Computed values

V_Al near the SiO2/Al0.25Ga0.75N interface on the polar faces of Al0.25Ga0.75N, 5.8 Å into the Al0.25Ga0.75N from interface 1, the metal face, (0001), of Al0.25Ga0.75N against SiO2, at a site bonded to 4 N, Fermi level at the VBM of Al0.25Ga0.75N, against fcc Al; DFT-HSE06 (remark: one site in one model; the defect moves or rebonds away from this site; not converged with the cell's size; an unsure charge correction; a hybrid's energy for a metal is a doubtful reference; not checked against measurements); formation energy, charge state +4 5.70 eV; formation energy, charge state +3 6.01 eV
Rh(CH2CHCHCH2)Cp adsorbed on Rh(211) precovered with 7.9 O per nm², 1.78 nm² cell; RPBE//rev-vdW-DF2 (remark: the same calculation in rev-vdW-DF2 missed its lab check on clean surfaces); formation energy (against Rh(CH2CHCHCH2)Cp(g)) 0.75 eV; change in adsorption energy relative to the clean surface (positive = weaker binding) 2.00 eV
CH2CHCH adsorbed on Ni-terminated δ-Ni2Si(100) (axes b < a < c) precovered with 5.7 SiCl per nm², 1.05 nm² cell; optB88-vdW//rev-vdW-DF2 (remark: the same calculation in rev-vdW-DF2 missed its lab check on clean surfaces; the layer rearranges into a higher form than its reference, and a lower one may exist); ΔE_f [CH4(g)/H2(g) reference] 3.00 eV; change in adsorption energy relative to the clean surface (positive = weaker binding) 0.14 eV
C2H5 adsorbed on Al/Ru-terminated RuAl(110); rev-vdW-DF2 (remark: this method missed its lab check); ΔE_f [CH4(g)/H2(g) reference] 0.79 eV